Computed values

crystal	space group	system	theory	remark	result
trigonal Cd3S2Se2Zn	P3m1, trigonal	bismuth on the selenium site (next to 4 Cd), substitution level 1/8	r2SCAN	-	lattice constant a 4.143 Å; lattice constant c 13.98 Å; mean distance from the doped site to its 4 nearest neighbours 2.804 Å; change in volume per atom 1.412 %
Zr2NbPt9	P4/mmm	neutral Nb-on-Pt antisite (site 4 of 4), 24-atom cell	HSE03	doubtful: the average over energy may be far from the value at the Fermi level itself, and can even change the other way	density of states within about 0.4 eV of the Fermi level 0.319 states/eV per atom